Calculated properties

| Formula | Space group | System | Functional | Remark | Result |
|---|---|---|---|---|---|
| clean Si(100)-p(2×2) asymmetric-dimer surface after addition of 13.5 F/nm² | - | one impact of a neutral 25 eV Xe atom, along the surface normal, aiming point 0.1 Å from the uppermost Si atom, trajectory missing F 0.8 Å above the top by 1.30 Å and F 0.6 Å above the top by 1.50 Å, 0 K slab, at the instant of maximum force on the projectile | RPBE on r2SCAN geometries | not checked against measurements; one trajectory, not a mean | potential energy (relative to the slab at rest and the projectile far away) 9.38 eV |
| initially bare anatase TiO2(001), after adsorbing 3.1 HBr per nm² | - | 1.28 nm² cell | r2SCAN+rVV10 | a rebuilt layer, which a real surface needn't reach; the starting surface has a lower form | mean Bader charge before the modification (surface O bonded to 1 H of the added atoms) -1.10 e; mean Bader charge after the modification (surface O bonded to 1 H of the added atoms) -1.15 e; mean length of the intact back bonds to Ti before the modification (surface O bonded to 1 H of the added atoms) 1.742 Å; mean length of the intact back bonds to Ti after the modification (surface O bonded to 1 H of the added atoms) 1.769 Å |
| an extra Au atom in amorphous HfO2 | - | charge +2, mean over cells' lowest sites | r²SCAN | a learned potential made the glass | Bader charge of Au 0.79 e; net spin moment 1 μB |
| Ge vacancy near the interface of HfO$_{2}$/SiO$_{2}$ on Si$_{0.75}$Ge$_{0.25}$(001) pseudomorphically strained to Si | - | 3.1 Å from interface 4 toward the Si$_{0.75}$Ge$_{0.25}$ bulk, bottom (001) Si$_{0.75}$Ge$_{0.25}$/SiO$_{2}$ boundary, bonds to 2 Ge + 2 Si | HSE | one site in one model; one charge is only metastable; not converged with the cell's size; this method missed its lab check; includes rebonding | vertical level above valence band of Si0.75Ge0.25 (charge +2 to +1) 0.04 eV; relaxation energy after the vertical transition (charge +2 to +1) 0.25 eV; mass-weighted displacement ΔQ between the charge states (+2/+1) 7.4 amu^½ Å |
| Mo(110), with half a layer of O in threefold hollows (2×1) | - | C atom (bonded to 3 H and N; C-N 1.45 Å) of intact adsorbed HfCp(NMe2)3, coverage 0.89 per nm² | r2SCAN ΔSCF on r2SCAN+rVV10 geometries | not checked against measurements; at best metastable, as a reacted form is lower; the hole is probably overscreened in this small cell | core-level C 1s binding-energy shift (relative to C bonded to 3 H and N in gaseous HfCp(NMe2)3, after adding the adsorbate-free surface's work function) -0.55 eV |
| transition state of the gas-phase ligand exchange Ru(CH2CHCH2)2(cod) + Si2H6 → RuH(CH2CHCH2)(cod) + CH2CHCH2SiH2SiH3 | - | singlet path; cod: 1,5-cyclooctadiene | ωB97X-D3(BJ) | - | Ru-C distance (breaking bond) 2.39 Å; Ru-C Mayer bond order (breaking bond) 0.39; Si-H distance (breaking bond) 1.80 Å; Si-H Mayer bond order (breaking bond) 0.26; Ru-H distance (forming bond) 1.61 Å; Ru-H Mayer bond order (forming bond) 0.56 |
| monoclinic zirconium(IV) oxide | - | Ti$_\text{Zr}$-La$_\text{Zr}$ pair, charge 0, spin 1/2, about C1 symmetry, nucleus: O with 3 Zr at 2.06 to 2.14 Å, 2.68 Å from the atom with the most spin | r2SCAN on HSE06 geometries | a lower, rearranged state exists; the sign means little, as η is near 1 | quadrupole coupling eQVzz/h of ¹⁷O -0.40 MHz |
| tetragonal rutile tin(IV) oxide | - | Bi$_\text{Sn}$ center, most stable configuration of each charge state | HSE | not checked against measurements | lowest principal value of the elastic dipole (positive if it expands the crystal) (charge -1, Fermi level at the valence band top) 14.7 eV; middle principal value of the elastic dipole (positive if it expands the crystal) (charge -1, Fermi level at the valence band top) 22.5 eV; highest principal value of the elastic dipole (positive if it expands the crystal) (charge -1, Fermi level at the valence band top) 25.0 eV |
| free-standing Hf$_{0.5}$Zr$_{0.5}$O$_{2}$ slab (parent phase: monoclinic P21/c, orientation: ($\bar{1}$11), cation layers: 6) | - | alternating Hf and Zr planes, bare slab, 2 Lu replacing Hf plus 1 O vacancy per 44 Å² in-plane cell, dopants in the topmost cation layer | LDA on r2SCAN+rVV10 geometries | the same calculation in r2SCAN+rVV10 missed its lab check | segregation energy from the film's middle (negative if favorable) -0.863 eV per Lu |
| hexagonal niobium(III) nitride | No. 187 | Ge diffusion via vacancies, N-site substitutional–vacancy pair, vacancy also on the N site | optB86b-vdW on r2SCAN geometries | the same calculation in r2SCAN missed its lab check; a structure wasn't relaxed in its final electronic state | activation energy of diffusion at a fixed vacancy concentration 3.27 eV |
| first intermediate in the aqueous cleavage of the Hf-O bond of Hf(OSiH3)2(OH)-OSiH3 (a cluster model of a silicate of Hf) by HCl | - | 3 further explicit waters, etchant at 1 mol/L, its parts already together, a path on which the metal first binds the new group; at this point: with the bond whole and a new group other than water on the metal | B3LYP-D4/C-PCM | - | Hf-O distance (bond to the leaving group) 1.996 Å; Hf-Cl distance (new bond) 2.562 Å; angle between the new bond and the bond to the leaving group 163 degrees |
| MgF2(110) | - | reaction Mg(SCH3)2* → Mg vacancy + Mg(SCH3)2(g) at a top Mg atom (originally bonded to 5 F), 1.58 nm² cell | RPBE//r2SCAN+rVV10 | not checked against measurements; a state may be metastable | desorption energy of the etch product 2.19 eV |
| hexagonal gallium mononitride | No. 186 | indium on the gallium sublattice at a threading edge dislocation with b = 1/3⟨11-20⟩, Burgers vector 1/3⟨11-20⟩, line along [0001], glide plane (1-100), core structure: 8 ring, one defect per 10.4 Å of line | r²SCAN | - | distance from In to its nearest atom (at the core, charge 0) 2.19 Å; Löwdin charge of In (at the core, charge 0) 1.02 e; distance of its best site from the core's centre (charge 0) 2.4 Å; excess Voronoi volume of its best site in the clean core (charge 0) 10.4 % |
| adsorbed Al monomer on Ir(111) stretched biaxially by 3% | - | - | r2SCAN+rVV10 | the program warned about an electronic state | distance to the nearest Ir atom (at the easiest hop's saddle) 2.36 Å; height above the clean surface's outermost atom (at the easiest hop's saddle) 1.79 Å; Bader charge (at the easiest hop's saddle) 1.41 e; magnitude of its Hirshfeld spin moment (at the easiest hop's saddle) 0.00 μB |
| initially bare monoclinic HfO2(-111), then modified (O replaced by 2 Cl: 0.8 per nm²) | - | recoil ejection of Hf from the surface, kick along the outward normal to the Hf atom, which has 5 Hf-O and 2 Hf-Cl bonds to the surface and lies 1.77 Å below the highest atom, 1.31 nm² cell at 0 K, one trajectory after a recoil of 25.53 eV, the departing fragment being the kicked atoms with any ligands that hung on them, less any that have broken away | r2SCAN molecular dynamics | - | magnetic moment within the departing fragment's atomic spheres (at 107.06 fs) 0.00 μB; magnetic moment within the departing fragment's atomic spheres (at 143.96 fs) 0.00 μB; magnetic moment within the departing fragment's atomic spheres (at 184.58 fs) 0.00 μB |
| amorphous In-Ga-Zn oxide (In:Ga:Zn = 5:1:6) | - | Zn atom (bonded to 4 O; 3.31 Å from the defect) at an O vacancy holding two H (charge +2; as one H on metal and a hydroxyl; the missing O was bonded to 4 Zn; nearest metals Zn at 1.9 Å, Zn at 1.9 Å, Zn at 2.0 Å, Zn at 2.0 Å and Ga at 3.6 Å) | LAK on r2SCAN geometries | such values missed their lab check; a learned potential made the glass | quadrupole coupling C_Q of ⁶⁷Zn 23.0 MHz |
| intermediate 2 for H$_{2}$SO$_{5}$ oxidation of the Si-Ge bond of SiH(OH)$_{2}$-GeH$_{3}$ (SiGe cluster model) in aqueous solution | - | 3 further explicit waters, etchant at 1 mol/L, its parts already together, multistep oxidation; at this point: adduct | B3LYP-D4/C-PCM | - | Si-Ge distance (bond to the leaving group) 2.400 Å |
| fluorinated (111) surface of cubic bixbyite Y$_{2}$O$_{3}$ with 3.1 bridging F atoms per nm² | - | C atom (in C5H7O2; bonded to O and 2 C; one of 2 alike) of reacted acetylacetone (enol) (split into C5H7O2 (on Y) and H (on O)), coverage 0.52 × 10¹⁴ cm⁻² | PBEsol ΔSCF on r2SCAN+rVV10 geometries | not checked against measurements; other products may be lower; less sure, as electrons probably drifted into a level that the hole pulls down | core-level C 1s binding-energy shift (relative to C bonded to O and 2 C in gaseous Hacac, C-O 1.25 Å, C-C 1.43 to 1.50 Å) -1.08 eV |
| near-interface Ga vacancy in a pseudomorphic Al$_{0.25}$Ga$_{0.75}$N/GaN(0001) heterostructure | - | interface 2: N-polar GaN(000$\bar{1}$) in contact with Al$_{0.25}$Ga$_{0.75}$N, site 1.0 Å into Al$_{0.25}$Ga$_{0.75}$N with 4 N neighbours | HSE | one site in one model | net spin moment (charge state 0) 3 μB; shortest distance across the vacancy, N-N (charge state 0) 3.47 Å; largest Hirshfeld spin of one atom, on N (charge state 0) 0.61 μB |
| Ni on Si's site near the interface of pseudomorphic Si0.75Ge0.25 on Si(001) | - | depth 2.1 Å in Si$_{0.75}$Ge$_{0.25}$ from interface 1, 4 Si nearest neighbours | r²SCAN | one site in one model; shallow levels aren't counted | stable charge with the Fermi level at the VBM of Si0.75Ge0.25 0.00 e; stable charge with the Fermi level at the CBM of Si0.75Ge0.25 -1 e |
| alpha-aluminum(III) oxide | - | H$_\text{i}$-Zr$_\text{Al}$ pair, charge -2, spin 1, about C3 symmetry, nucleus: Zr with 1 H at 1.78 Å and 6 O at 2.15 to 2.26 Å, part of the defect and with the most spin | DD-PBE0 on HSE06 geometries | hardly checked against measurements for such a metal; the orbital term is left out, and may be large; the isotropic part lacks core polarization | axial ⁹¹Zr hyperfine coupling b (A∥ = a + 2b) 7.61 MHz |
| alpha-quartz GeO2 | P3121 | Y on Ge's site next to a vacancy of O, in its lowest form at each charge | HSE | not checked against measurements | relaxation volume (charge +1, Fermi level at the valence band top) 4.1 Å³; relaxation volume (charge +1, Fermi level at the conduction band bottom) 13.1 Å³; slope of the formation energy with tensile biaxial strain in the (001) plane (charge +1, Fermi level at the valence band top) -13 meV/%; slope of the formation energy with tensile strain under uniaxial stress along [100] (charge +1, Fermi level at the valence band top, minimum over orientations) -10 meV/%; slope of the formation energy with tensile strain under uniaxial stress along [100] (charge +1, Fermi level at the valence band top, maximum over orientations) 1 meV/% |
| zinc-blende ZnS | No. 216 | Pb$_\text{Zn}$ center, M$_{tot}$ = 1 μ_B at q = +1, M$_{tot}$ = 0 μ_B at q = 0 | r²SCAN | this method missed its lab check | transition level above valence band (+1/0) 0.69 eV; transition level below conduction band (+1/0) 2.02 eV |
| bond scission in CH$_{3}$CH(CH$_{2}$)CH$_{3}$* forming CH$_{3}$C(CH$_{2}$)CH$_{3}$* + H* on Al-terminated θ-CuAl$_{2}$(001) after preadsorption of 8.2 N atoms nm⁻² | - | simulation cell of 1.46 nm² in the surface plane | harmonic transition-state theory on rev-vdW-DF2 | this method missed its lab check on clean surfaces' barriers; the surface itself rearranges; the layer rearranges into a higher form than its reference, and a lower one may exist; the layer has a lower arrangement that the search missed; the search may have missed a lower arrangement of the layer; may include a further rebuilding of the surface | log10 of the forward rate constant in s⁻¹ (200 °C) 4.4; log10 of the forward rate constant in s⁻¹ (300 °C) 5.8; log10 of the forward rate constant in s⁻¹ (400 °C) 6.9 |
| α-cristobalite SiO$_{2}$(101) surface with 4.9 single silanol groups per nm² | - | band of the antisymmetric Si-O stretch of O bonded to two Si (one mode per cell) at the reacting site after the step O-H* + SiMe3(OMe) → O-SiMe2(OMe)* + CH4, lateral cell size 1.6 nm² | GGA-PBEsol | such values missed their lab check in r2SCAN+rVV10; the product may have lower forms | harmonic wavenumber 1160 cm-1 |
| vapor-phase conversion of NiCl$_{2}$ and GeH$_{3}$ into NiCl and GeH$_{3}$Cl by an abstraction mechanism | - | - | ωB97M-V//ωB97X-D3(BJ) | this method missed its lab check on activation energies | transition-state enthalpy at 298 K (relative to the separated reactants, doublet path, step 1 of 2) -148.4 kJ/mol |
| AlN:Zn,Sn (4.17 and 4.17 cat%, respectively), layered hexagonal structure with the layers fixed flat | - | fully relaxed, single Al$_{44}$Zn$_{2}$Sn$_{2}$N$_{48}$ SQS | r2SCAN+rVV10 | - | volume per cation site 19.93 Å³; c/a ratio 1.271 |
| first intermediate species in the splitting of the Al–As linkage of Al(OH)$_{2}$(H$_{2}$O)–AsH$_{2}$ (a molecular cluster model of AlAs) by H$_{3}$PO$_{4}$ attack in water | - | 3 further explicit waters, etchant at 1 mol/L, a path on which the metal first binds the new group; at this point: with the bond whole and a new group other than water on the metal | ωB97M-V/SMD//B3LYP-D4 | - | Al-As Wiberg bond order (bond to the leaving group) 0.77; intrinsic atomic orbital charge on the central Al 1.25 e; intrinsic atomic orbital charge on the leaving As -0.33 e |
| amorphous GaZnO_x (Ga/Zn = 1/5) | - | Zn atom (bonded to 4 O; to 5 O without the defect; 2.00 Å from the defect) at an O vacancy with one H 2.3 Å away (charge -1; as H on metal; the missing O was bonded to 1 Ga and 3 Zn; the metals nearest to the vacant site are Zn at 1.3 Å, Ga at 1.5 Å, Zn at 2.0 Å, Zn at 2.4 Å and Zn at 3.5 Å) | r²SCAN | such values missed their lab check; a learned potential made the glass; metals trap two of the electrons, and in HSE06 such forms are almost never as stable as charge +1 | quadrupole coupling C_Q of ⁶⁷Zn -35.9 MHz; field-gradient asymmetry η 0.24 |
| the reaction Si3H8* → SiH3SiH2* + SiH3* on Si-terminated NbSi2(10-12) precovered with 5.2 I per nm² | - | 1.53 nm² cell | harmonic transition-state theory on RPBE//rev-vdW-DF2 | the layer rearranges into a higher form than its reference, and a lower one may exist; an adsorbed state may be short-lived; DFT didn't follow the whole path | log10 of the backward rate constant in s⁻¹ (300 °C, per site at unit coverages) -4.4 |
| amorphous InGaO_x (In/Ga = 2/1) | - | In atom (bonded to 5 O and 1 H; to 6 O without the defect; 2.21 Å from the defect) at an O vacancy holding one H (charge +1; as H on metal; the missing O was bonded to 2 In and 2 Ga; nearest metals Ga at 1.8 Å, In at 2.2 Å, Ga at 2.3 Å, In at 2.4 Å and Ga at 3.4 Å) | r²SCAN | such values missed their lab check, which had only other elements; a learned potential made the glass; the structure isn't a minimum in HSE06 | quadrupole coupling C_Q of ¹¹⁵In -186 MHz; field-gradient asymmetry η 0.58 |
| initially bare Ge(100), with buckled dimers (p(2×2)), then modified (added Br: 6.3 per nm²) | - | recoil ejection of GeBr from the surface, kick along the outward normal to the group GeBr as a whole, which has 3 Ge-Ge bonds to the surface and whose Ge lies 2.18 Å below the highest atom, 1.28 nm² cell at 0 K | r²SCAN | this method missed its lab check on differences between elements' cohesive energies | frozen-atom removal energy (to take neutral GeBr far away with every atom frozen) 4.79 eV |